DFT results

Calculations on Ca2MnZr3O9 (P-3) with r2SCAN yield a heat of formation of -3.4 eV atom⁻¹.
Calculations on B2AsP (Pmc2_1) with r²SCAN+rVV10 yield a calculated density of 4.21 g/cc, an energy relative to the most stable decomposition products of 26 meV per atom and a cohesive energy Ec of 5.09 eV atom⁻¹.
Calculations on the VTiSb4 (112) surface (P4/mcc) with r2SCAN yield a vacuum work function of 4.4 eV.
With r²SCAN+rVV10, we obtain for La5Sb4Te3 (I4/mmm) a calculated density of 6.53 g/cc, an energy relative to the most stable decomposition products of 166 meV per atom, a cohesive energy Ec of 4.75 eV atom⁻¹ and an electronic density of states at the Fermi level N(EF) of 0.58 per eV per atom.
With r2SCAN, we obtain for AcAsS (Pnma) an elastic shear modulus of 42 GPa and an E of 105 GPa.
Calculations on Ni5Ge3 (C2/c) with r2SCAN yield a heat of formation of -0.3 eV atom⁻¹.
With r²SCAN+rVV10, we obtain for TiSb2O8H2 (C2/m) a magnetic moment of 0.0 μB/atom.
Calculations on NbLi3Se4 (Pmn2_1) with r²SCAN+rVV10 yield a heat of formation of -1.1 eV atom⁻¹.